Calculated properties

1. Sc4BSe3 (Cmmm): r²SCAN density 4.63 g/cm³, energy above competing phases 32 meV/atom, cohesive energy 5.30 eV/atom, states at Fermi level 0.28 per eV per atom